| formula | case | functional | remark | result |
|---|---|---|---|---|
| surface reaction cyclo[CCCH2CHCHCCHCH](ads) → cyclo[CCCH2CHCCCHCH](ads) + H(ads) on IrAl(110) with mixed Al/Ir termination | - | RPBE//rev-vdW-DF2 | not checked against measurements | reaction energy for separately adsorbed reactants and products -0.13 eV |
| antipolar orthorhombic (Pbca) ZrO2 with Ce on 6.25% of the cation sites | clamped to the polar phase's (111) plane at -2% biaxial strain, in its own lowest orientation, one quasi-random Zr30Ce2O64 cell | HSE06 on r²SCAN+rVV10 geometries | not checked against measurements | energy of the highest filled state with respect to the polar Pca2_1 film's, with the anions as the alignment reference -0.13 eV; E_CBM − E_CBM(polar Pca21 film), aligned at the anions 0.05 eV |